First-principles data

Q: What does PET-OMat-S (machine-learned potential) give for cadmoselite (CdSe) (-3% biaxial strain in the (0001) plane)?
A: The E(ε) − E(0) is 13.55 meV/atom and the average in-plane stress (tensile positive) is -2.487 GPa.

Task: estimate the bond-order (force field) result for cubic CdTe (+1% biaxial strain in the (001) plane).
Answer: E(ε) − E(0) 1.007 meV/atom and average in-plane stress (tensile positive) 0.471 GPa